Simulation summary

Crystal & Symmetry & Functional & Pugh's ductility index (B/G) & Longitudinal wave velocity [km s⁻¹] & Sound velocity v$_{T}$ (shear mode) [km s⁻¹] & Mean acoustic wave velocity [km s⁻¹] & Debye characteristic temperature [K] & κ$_{ph}$,min [W m-1 K-1] \\
\hline
Ca$_{6}$FNSi$_{2}$ & Fm$\bar{3}$m, #225 & DFT-r2SCAN & 1.17 & 6.84 & 4.32 & 4.75 & 508 & 1.1 \\